Computed values

| formula | symmetry | system | method | remark | result |
|---|---|---|---|---|---|
| BaRh3Al2 | P6/mmm, No. 191 | at the lattice parameters of BaRh3Sn2 | SOGGA | - | calculated band gap 0.00 eV |
| CdZnGe2Sb4 | I-4, No. 82 | - | SevenNet-l3i5 (machine-learned potential) | - | compression modulus 36 GPa |
| Al2S3 | C2/m, No. 12 | - | PBEsol | without LO-TO splitting | highest-frequency Γ mode without LO–TO splitting 489 cm-1 |
| MnRuNiAl | F-43m, No. 216 | - | HSE06 | - | compression modulus 164 GPa |
| NaInSe2 | I-42d | - | PBEsol | - | static k value 8.7 |
| Li4CuNBrCl | Imm2 | - | r2SCAN+D3(BJ) | - | calculated direct band gap 1.425 eV |
| TiV2C2 | Immm, No. 71 | - | vdW-DF3-opt2 | - | electronic density of states near the Fermi level (within about 0.2 eV) 0.409 states/eV per atom |
| HgZn3S2Se2 | Pmm2, No. 25 | - | LDA | - | softest optical mode frequency at q = 0 (negative if unstable) 29.30 cm-1 |
| InB4NP4 | R3m, No. 160 | - | SG4 | doubtful: the gap is so narrow that the bands may be inverted | hole conductivity effective mass (directional harmonic mean) 0.417 mₑ |
| Tl2Ga2S3Te | P3m1, No. 156 | under 1.5 GPa pressure | GW (G0W0@PBE) | - | calculated direct band gap 0.281 eV |
| HgBe3S2Se2 | Pmm2 | - | LAK | - | calculated direct band gap 1.931 eV |
| Hf2TeSe3 | Cm, No. 8 | - | r2SCAN+D3(BJ) | - | energy relative to the composition-weighted average of HfSe2 and HfTe2 in their P-3m1 forms 7.986 meV per atom |